rhombohedral magnesium mercury oxide MgHgO2 (space group R-3m, no. 166) / MPB, on r2SCAN with the gap of HSE06 / minimum wavelength for anomalous GVD in a waveguide: 692 nm
trigonal TiLaSbO6 (space group P312, no. 149) / MPB, on r2SCAN with the gap of HSE06 / minimum wavelength for anomalous GVD in a waveguide: 634 nm
rhombohedral magnesium cadmium tungsten oxide Mg2CdWO6 (space group R3, no. 146) / MPB, on r2SCAN with the gap of HSE06 / minimum wavelength for anomalous GVD in a waveguide: 682 nm
trigonal titanium tin oxide Ti2SnO6 (space group P-31m, no. 162) / MPB, on r2SCAN with the gap of HSE06 / minimum wavelength for anomalous GVD in a waveguide: 643 nm
β-Lu2Si2O7 / MPB, on r2SCAN with the gap of HSE06 / minimum wavelength for anomalous GVD in a waveguide: 558 nm
orthorhombic Os2Sn3 intermetallic (space group Pbcn, no. 60) / MPB, on r2SCAN with the gap of HSE06 (remark: the shortest wavelength that was tried) / minimum wavelength for anomalous GVD in a waveguide: 2011 nm
LaWBO6 (space group P21) / MPB, on r2SCAN with the gap of HSE06 / minimum wavelength for anomalous GVD in a waveguide: 598 nm
K5Na3Ta5Nb3O24 (space group P1) / MPB, on r2SCAN with the gap of HSE06 / minimum wavelength for anomalous GVD in a waveguide: 696 nm
monoclinic strontium cadmium tungsten oxide Sr2CdWO6 (space group P21/c, no. 14) / MPB, on r2SCAN with the gap of HSE06 / minimum wavelength for anomalous GVD in a waveguide: 662 nm
tetragonal rubidium cadmium tin telluride Rb2CdSnTe4 (space group I-42m, no. 121) / MPB, on r2SCAN with the gap of HSE06 / minimum wavelength for anomalous GVD in a waveguide: 942 nm
La2TiO5 (space group Pnma) / MPB, on r2SCAN with the gap of HSE06 / minimum wavelength for anomalous GVD in a waveguide: 606 nm
SrSiN2 (space group P21/c) / MPB, on r2SCAN+rVV10 with the gap of HSE06 / minimum wavelength for anomalous GVD in a waveguide: 607 nm
tetragonal Y2Ge2O7 / MPB, on r2SCAN with the gap of HSE06 / minimum wavelength for anomalous GVD in a waveguide: 581 nm
monoclinic strontium calcium tin oxide SrCa3Sn4O12 (space group Pm, no. 6) / MPB, on r2SCAN with the gap of HSE06 / minimum wavelength for anomalous GVD in a waveguide: 639 nm
orthorhombic osmium silicide Os2Si3 (space group Pbcn, no. 60) / MPB, on r2SCAN with the gap of HSE06 (remark: the shortest wavelength that was tried) / minimum wavelength for anomalous GVD in a waveguide: 967 nm
monoclinic mercury indium selenide HgIn2Se3 (space group C2/m, no. 12) / MPB, on r2SCAN+rVV10 with the gap of HSE06 / minimum wavelength for anomalous GVD in a waveguide: 982 nm
monoclinic Mo2SeS3 (space group P21/m, no. 11) / MPB, on r2SCAN+rVV10 with the gap of HSE06 (remark: the shortest wavelength that was tried) / minimum wavelength for anomalous GVD in a waveguide: 1005 nm
tetragonal barium strontium titanium oxide BaSr4Ti5O15 (space group P4/mmm, no. 123) / MPB, on r2SCAN with the gap of HSE06 / minimum wavelength for anomalous GVD in a waveguide: 695 nm
Bi4Ta2O11 (space group P-1) / MPB, on r2SCAN with the gap of HSE06 / minimum wavelength for anomalous GVD in a waveguide: 627 nm
chalcopyrite GaLiTe2 / MPB, on r2SCAN+rVV10 with the gap of HSE06 / minimum wavelength for anomalous GVD in a waveguide: 850 nm
orthorhombic barium yttrium telluride BaY2Te4 (space group Pnma, no. 62) / MPB, on r2SCAN with the gap of HSE06 (remark: the shortest wavelength that was tried) / minimum wavelength for anomalous GVD in a waveguide: 938 nm
monoclinic HgTeO4 (space group C2/c, no. 15), gap: own / MPB, on r2SCAN / minimum wavelength for anomalous GVD in a waveguide: 796 nm
wolframite InTaO4 (space group P2/c), gap: G0W0 / MPB, on r2SCAN with the gap of G₀W₀@r2SCAN / minimum wavelength for anomalous GVD in a waveguide: 558 nm
CsAs3O8 (space group C2/c) / MPB, on r2SCAN with the gap of HSE06 / minimum wavelength for anomalous GVD in a waveguide: 620 nm
orthorhombic calcium niobium oxide Ca2NbO4 (space group Pbam, no. 55) / MPB, on r2SCAN with the gap of HSE06 / minimum wavelength for anomalous GVD in a waveguide: 991 nm
monoclinic potassium indium telluride K2In2Te3 (space group C2/m, no. 12) / MPB, on r2SCAN+rVV10 with the gap of HSE06 / minimum wavelength for anomalous GVD in a waveguide: 944 nm
CaPbTi2O6 (space group P4/mmm) / MPB, on r2SCAN with the gap of HSE06 / minimum wavelength for anomalous GVD in a waveguide: 658 nm
orthorhombic In4SeS3 (space group Pmn21, no. 31) / MPB, on r2SCAN+rVV10 with the gap of HSE06 / minimum wavelength for anomalous GVD in a waveguide: 947 nm
weberite-type TaLa3O7 / MPB, on r2SCAN with the gap of HSE06 / minimum wavelength for anomalous GVD in a waveguide: 583 nm
orthorhombic lanthanum gallium oxide La4Ga6O15 (space group Ima2, no. 46) / MPB, on r2SCAN with the gap of HSE06 / minimum wavelength for anomalous GVD in a waveguide: 589 nm
tetragonal Lu2TeO6 (space group P42/mnm, no. 136) / MPB, on r2SCAN with the gap of HSE06 / minimum wavelength for anomalous GVD in a waveguide: 577 nm
rhombohedral barium yttrium oxide Ba3Y4O9 (space group R32, no. 155) / MPB, on r2SCAN with the gap of HSE06 / minimum wavelength for anomalous GVD in a waveguide: 644 nm